DFT results

With r2SCAN, we obtain for PdUS2 (P21/c, #14) a theoretical density of 8.67 g/cm3, a formation energy with respect to competing phases of 61 meV atom⁻¹ and a cohesive energy (E_coh) of 5.21 eV/atom.

Calculations on Cs2NaP3O6S3 (P213, #198) with r2SCAN yield a theoretical density of 3.00 g/cm3, a formation energy with respect to competing phases of 60 meV atom⁻¹ and a cohesive energy (E_coh) of 4.41 eV/atom.

With r2SCAN+rVV10, we obtain for PClF4 (Cmcm) a theoretical density of 2.49 g/cm3, a formation energy with respect to competing phases of 31 meV atom⁻¹ and a cohesive energy (E_coh) of 3.82 eV/atom.

With r2SCAN, we obtain for Zr2SiSe (P63/mmc, #194) a theoretical density of 5.84 g/cm3, a cohesive energy (E_coh) of 5.65 eV/atom and an electronic density of states at the Fermi level N(EF) of 0.503 per eV per atom.

With r2SCAN+rVV10, we obtain for CsInTe2 (C2/c, #15) a theoretical density of 4.85 g/cm3, a formation energy with respect to competing phases of 38 meV atom⁻¹ and a cohesive energy (E_coh) of 2.97 eV/atom.

With r2SCAN, we obtain for PaRu3B (Pm-3m, #221) a theoretical density of 12.45 g/cm3, a formation energy with respect to competing phases of -18 meV atom⁻¹, a cohesive energy (E_coh) of 6.92 eV/atom and an electronic density of states at the Fermi level N(EF) of 0.33 per eV per atom.

With r2SCAN, we obtain for MnFe (P4/mmm, #123) a theoretical density of 7.25 g/cm3, a formation energy with respect to competing phases of 62 meV atom⁻¹, a cohesive energy (E_coh) of 3.89 eV/atom and an electronic density of states at the Fermi level N(EF) of 0.42 per eV per atom.

With r2SCAN, we obtain for Ti6AlC4 (Cmcm, #63) a theoretical density of 4.53 g/cm3, a formation energy with respect to competing phases of 54 meV atom⁻¹, a cohesive energy (E_coh) of 6.49 eV/atom and an electronic density of states at the Fermi level N(EF) of 0.41 per eV per atom.

Calculations on MnNi4Ga3 (R-3m, #166) with r2SCAN yield a theoretical density of 8.64 g/cm3, a formation energy with respect to competing phases of 26 meV atom⁻¹, a cohesive energy (E_coh) of 4.17 eV/atom and an electronic density of states at the Fermi level N(EF) of 0.44 per eV per atom.

With r2SCAN, we obtain for Ba3Al6Si2O16 (C2, #5) a theoretical density of 3.63 g/cm3 and a cohesive energy (E_coh) of 6.31 eV/atom.

With r2SCAN, we obtain for V5Mn7Fe4 (P-43m, #215) a theoretical density of 6.66 g/cm3, a formation energy with respect to competing phases of 100 meV atom⁻¹, a cohesive energy (E_coh) of 4.09 eV/atom and an electronic density of states at the Fermi level N(EF) of 0.80 per eV per atom.

Experiment gives Be3P2 (α, Ia-3) a density of 2.25 g/cm³. Calculations on Be3P2 (P213) with r2SCAN+rVV10 yield a theoretical density of 2.22 g/cm3 and a cohesive energy (E_coh) of 3.91 eV/atom.

Calculations on ThSnS (P4/nmm, #129) with r2SCAN+rVV10 yield a theoretical density of 8.60 g/cm3, a formation energy with respect to competing phases of -60 meV atom⁻¹, a cohesive energy (E_coh) of 5.84 eV/atom and an electronic density of states at the Fermi level N(EF) of 0.34 per eV per atom.

With r2SCAN+rVV10, we obtain for delafossite-type copper tantalum nitride a theoretical density of 9.21 g/cm3, a formation energy with respect to competing phases of 142 meV atom⁻¹ and a cohesive energy (E_coh) of 6.22 eV/atom.

Calculations on Rh8Zn3Si5 (R3, #146) with r2SCAN yield a theoretical density of 9.10 g/cm3, a formation energy with respect to competing phases of 83 meV atom⁻¹, a cohesive energy (E_coh) of 5.13 eV/atom and an electronic density of states at the Fermi level N(EF) of 0.51 per eV per atom.

Calculations on Cs2RbVTe3Se (Pmn21, #31) with r2SCAN+rVV10 yield a theoretical density of 4.42 g/cm3, a formation energy with respect to competing phases of 21 meV atom⁻¹ and a cohesive energy (E_coh) of 3.25 eV/atom.

Calculations on Lu3SnSe2 (Immm) with r2SCAN yield a theoretical density of 9.03 g/cm3, a formation energy with respect to competing phases of 42 meV atom⁻¹, a cohesive energy (E_coh) of 5.01 eV/atom and an electronic density of states at the Fermi level N(EF) of 0.28 per eV per atom.

With r2SCAN, we obtain for V2Co3Sn2 (P-4m2) a theoretical density of 8.43 g/cm3, a formation energy with respect to competing phases of 60 meV atom⁻¹, a cohesive energy (E_coh) of 4.32 eV/atom and an electronic density of states at the Fermi level N(EF) of 0.60 per eV per atom.

With r2SCAN, we obtain for FrPaO3 (Pm-3m, #221) a theoretical density of 9.41 g/cm3 and a formation energy with respect to competing phases of -122 meV atom⁻¹.

Calculations on Tl3PbZrTe4I (P21/c, #14) with r2SCAN+rVV10 yield a theoretical density of 7.42 g/cm3, a formation energy with respect to competing phases of 12 meV atom⁻¹ and a cohesive energy (E_coh) of 3.43 eV/atom.

With r2SCAN, we obtain for ZnGa2GeN4 (Pmn21) a theoretical density of 6.07 g/cm3, a formation energy with respect to competing phases of -1 meV atom⁻¹ and a cohesive energy (E_coh) of 4.24 eV/atom.

With r2SCAN, we obtain for ZnAlGeN3 (I-42d, #122) a theoretical density of 5.21 g/cm3 and a cohesive energy (E_coh) of 4.64 eV/atom.

With r2SCAN, we obtain for Ba3Sn2SbO9 (P-3m1, #164) a theoretical density of 6.98 g/cm3, a formation energy with respect to competing phases of 33 meV atom⁻¹, a cohesive energy (E_coh) of 5.08 eV/atom and an electronic density of states at the Fermi level N(EF) of 0.05 per eV per atom.

Calculations on ReMn2CuSi5 (Cm, #8) (nonmagnetic calculation) with r2SCAN yield a theoretical density of 7.86 g/cm3 and a cohesive energy (E_coh) of 4.81 eV/atom.